Computed values

With r2SCAN, we obtain for a freestanding sheet of monoclinic Co₂TeO₃Cl₂ (P2₁/m) (1 layer) an ionization energy of 6.76 eV.
Calculations on the (112̄0) rhombohedral SnGe₄Se₂Te₃ surface (R3m) (8.3 Å film) with PBEsol yield a calculated minimum direct energy gap of 0.620 eV.
Calculations on Os substituting for Fe in K2FeC4O4 (Fddd) (1 in 4) with SCAN+rVV10 yield a calculated largest energy gap near the Fermi level of 3.321 eV and a calculated energy of the lowest unoccupied state relative to the highest occupied state of 3.321 eV.
With r2SCAN, we obtain for a phosphorus substitutional on nitrogen (P_N) in tetragonal TiWN (titanium tungsten nitride) (I4₁md) (1 in 10) a cell parameter a of 4.298 angstrom, a unit-cell edge length c of 7.993 angstrom, a doped-site bond distance d_avg, averaged over the 6 nearest neighbours of 2.303 angstrom and a relative variation of the volume per atom of 3.409 %.